Calculated properties

Within r2SCAN-D4/SMD//B3LYP-D4, reaction of Zn(OH)(H$_2$O)$_2$-OZn(OH)(H$_2$O)$_2$ with H2C2O4 in water breaking the Zn-O bond (cluster model of an In, Ga, Zn or Sn oxide such as IGZO or ITO) (3 additional explicit water molecules, 1 M etchant, pathway in which the metal first binds the incoming group) (remark: this method missed its lab check; the change with temperature is unreliable; the metal has fewer neighbors than in many solids, so may react far more easily than its film; the metal may hold too few waters; ωB97M-V's barriers on metals are below measured ones; forms with a further bridge, which can be much lower, were left out) is found to have a log10(k$_{Eyring}$/s⁻¹) per bond at 80 °C with 1 mol/L etchant of 7.7.
the aqueous cleavage of the Ti-O bond of Ti(OH)3-OTi(OH)3 (a cluster model of TiO2) by HF with H3O⁺ (3 further explicit waters, etchant at 1 mol/L, its parts already together, a path on which the metal first binds the new group) was studied in r2SCAN-D4/SMD//B3LYP-D4 (remark: this method missed its lab check; the change with temperature is unreliable; rough, as its top isn't a saddle; the metal has fewer neighbors than in many solids, so may react far more easily than its film; the metal may hold too few waters; ωB97M-V's barriers on metals are below measured ones; forms with a further bridge, which can be much lower, were left out), where its lg(k/s⁻¹) per bond from Eyring theory at 80 °C and c(preassociated etchant) = 1 mol/L equals 3.1.
the wet-etch step in which aqueous F⁻ breaks the Si-N bond of the SiCN cluster model SiF$_3$-NHCH$_3$ (3 extra explicit H2O, [etchant] = 1 M, associative pathway) was studied in DLPNO-CCSD(T)/CBS//B3LYP-D4 plus ωB97M-V/SMD solvation (remark: this method missed its lab check; the change with temperature is unreliable; ωB97M-V's Si-N barriers are far below those from measured etch rates), where its log10(k$_{Eyring}$/s⁻¹) per bond at 80 °C with 1 mol/L etchant equals 5.7.
Within DLPNO-CCSD(T)/CBS//B3LYP-D4 plus ωB97M-V/SMD solvation, the aqueous cleavage of the Si-Si bond of Si(OH)3-SiH2PH2 (a cluster model of phosphorus-doped silicon) by water (model with 3 extra explicit waters, reacting associatively in pure water) (remark: this method missed its lab check; the change with temperature is unreliable) is found to have a common logarithm of the transition-state theory (TST) rate per bond per second in pure water at 80 °C of -4.6 and a common logarithm of the transition-state theory (TST) rate per bond per second in pure water at 160 °C of -3.1.
F⁻-mediated scission, with NH$_4$⁺ present, of the Ge-Ge σ bond in GeH(GeH$_3$)$_2$-GeH$_3$ in water (cluster model of germanium) (3 extra explicit H2O, [preassociated etchant] = 1 M, direct route, no adduct) was studied in r2SCAN-D4/SMD//B3LYP-D4 (remark: this method missed its lab check; the change with temperature is unreliable; ωB97M-V's barriers for Ge and SiGe are far above those from measured etch rates), where its lg(k/s⁻¹) per bond from Eyring theory at 80 °C and c(preassociated etchant) = 1 mol/L equals -10.8.
the aqueous cleavage of the Si-N bond of SiH3-NHSiH3 (a cluster model of hydrogen-rich nitride or polysilazane) by F⁻ (3 extra explicit H2O, [etchant] = 1 M, associative pathway) was studied in ωB97M-V/C-PCM//B3LYP-D4 (remark: this method missed its lab check; the change with temperature is unreliable; rough, as its top isn't a saddle; ωB97M-V's Si-N barriers are far below those from measured etch rates), where its log10(k$_{Eyring}$/s⁻¹) per bond at 80 °C with 1 mol/L etchant equals -0.4.
Within r2SCAN-D4/SMD//B3LYP-D4, the aqueous cleavage of the Ge-Ge bond of Ge(OH)F2-GeH3 (a cluster model of germanium) by HF (3 further explicit waters, etchant at 1 mol/L, associative path) (remark: this method missed its lab check; the change with temperature is unreliable; ωB97M-V's barriers for Ge and SiGe are far above those from measured etch rates) is found to have a log10(k$_{Eyring}$/s⁻¹) per bond at 80 °C with 1 mol/L etchant of -14.2.
the Ge-Ge bond-breaking attack of HF$_2$⁻(aq) on the GeH$_2$(GeH$_3$)-GeH$_3$ cluster model of germanium (2 more waters included explicitly, 1 mol dm⁻³ etchant, proceeds directly with no adduct) was studied in LC-ωPBE-D3(BJ)/SMD//B3LYP-D4 (remark: this method missed its lab check; the change with temperature is unreliable; a lower path may exist; ωB97M-V's barriers for Ge and SiGe are far above those from measured etch rates), where its log10(k$_{Eyring}$/s⁻¹) per bond at 80 °C with 1 mol/L etchant equals -12.5.
Within r2SCAN-D4/SMD//B3LYP-D4, the aqueous cleavage of the In-P bond of In(OH)2(H2O)-PH2 (a cluster model of InP) by acid hydrolysis with H3O⁺ (no further explicit waters, etchant at 1 mol/L, hydrolysis) (remark: this method missed its lab check; the change with temperature is unreliable; the metal has fewer neighbors than in many solids, so may react far more easily than its film; the metal may hold too few waters; with so few waters the barrier may be far off; ωB97M-V's barriers on metals are below measured ones) is found to have a log10(k$_{Eyring}$/s⁻¹) per bond at 80 °C with 1 mol/L etchant of -1.8 and a log10(k$_{Eyring}$/s⁻¹) per bond at 160 °C with 1 mol/L etchant of 0.6.
Within LC-ωPBE-D3(BJ)/SMD//B3LYP-D4, HF-induced splitting of SnF$_3$-OSn(OH)$_3$ (SnO$_2$ model cluster) at its Sn–O bond under aqueous conditions (3 additional explicit water molecules, 1 M etchant, pathway in which the metal first binds the incoming group) (remark: this method missed its lab check; the change with temperature is unreliable; the metal has fewer neighbors than in many solids, so may react far more easily than its film; the metal may hold too few waters; ωB97M-V's barriers on metals are below measured ones; forms with a further bridge, which can be much lower, were left out) is found to have a log10(k$_{Eyring}$/s⁻¹) per bond at 80 °C with 1 mol/L etchant of 2.4.
Within PBE0-D3(BJ)/SMD//B3LYP-D4, Si–Si bond rupture on H₂O attack in aqueous medium (silicon represented by the cluster SiF$_3$–SiH$_2$SiH$_3$) (model with 3 extra explicit waters, reacting associatively in pure water) (remark: this method missed its lab check; the change with temperature is unreliable) is found to have a common logarithm of the transition-state theory (TST) rate per bond per second in pure water at 80 °C of -0.8 and a common logarithm of the transition-state theory (TST) rate per bond per second in pure water at 160 °C of 0.2.
HF attack on the Si–H bond of SiF$_3$-H in aqueous solution, with H$_3$O⁺ present (reactants plus 3 explicit H2O, preformed etchant complex conc. 1 M, associative mechanism) was studied in LC-ωPBE-D3(BJ)/SMD//B3LYP-D4 (remark: this method missed its lab check; the change with temperature is unreliable), where its lg(k/s⁻¹) per bond from Eyring theory at 80 °C and c(preassociated etchant) = 1 mol/L equals 0.1.
Within r2SCAN-D4/SMD//B3LYP-D4, oxidation by aqueous peracetic acid (PAA) of the Ge–Ge bond in germanium modeled as a Ge(OH)F$_2$–GeH$_3$ cluster (stepwise oxidative pathway, 1 M etchant, 3 added explicit waters) (remark: this method missed its lab check; the change with temperature is unreliable; B3LYP-D4 and ωB97M-V disagree, so the saddle may be misplaced; ωB97M-V's barriers for Ge and SiGe are far above those from measured etch rates) is found to have a log10(k$_{Eyring}$/s⁻¹) per bond at 80 °C with 1 mol/L etchant of 3.1.
H$_3$PO$_4$-induced splitting of SiF$_3$-OSi(OH)$_3$ (SiO$_2$ model cluster) at its Si–O bond under aqueous conditions (6 extra explicit H2O, [etchant] = 1 M, associative pathway) was studied in LC-ωPBE-D3(BJ)/SMD//B3LYP-D4 (remark: this method missed its lab check; the change with temperature is unreliable; a lower path may exist), where its log10(k$_{Eyring}$/s⁻¹) per bond at 80 °C with 1 mol/L etchant equals 5.1 and its log10(k$_{Eyring}$/s⁻¹) per bond at 160 °C with 1 mol/L etchant equals 4.3.
Within LC-ωPBE-D3(BJ)/SMD//B3LYP-D4, H$_3$PO$_4$-induced splitting of GeCl(OH)$_2$-OGeH$_3$ (GeO$_2$ model cluster) at its Ge–O bond under aqueous conditions (3 extra explicit H2O, [etchant] = 1 M, associative pathway) (remark: this method missed its lab check; the change with temperature is unreliable) is found to have a log10(k$_{Eyring}$/s⁻¹) per bond at 80 °C with 1 mol/L etchant of 6.9 and a log10(k$_{Eyring}$/s⁻¹) per bond at 160 °C with 1 mol/L etchant of 6.0.
Within ωB97M-V/C-PCM//B3LYP-D4, the aqueous cleavage of the Si-O bond of Si(OSiH3)(OH)2-OSiH3 (a cluster model of SiO2) by OH⁻ (6 further explicit waters, etchant at 1 mol/L, associative path) (remark: this method missed its lab check; the change with temperature is unreliable) is found to have a log10(k$_{Eyring}$/s⁻¹) per bond at 80 °C with 1 mol/L etchant of 3.3.